First-principles data

formula	symmetry	system	method	remark	surface energy [J/m²]
Ga5AlN3Sb3	No. 8	(010) facet, d_slab = 5.6 Å	r2SCAN meta-GGA	-	0.54
YIrGa	Pnma	(001) surface, 3.8 Å film	HSE03	doubtful: it includes the strain energy of another functional's geometry	1.29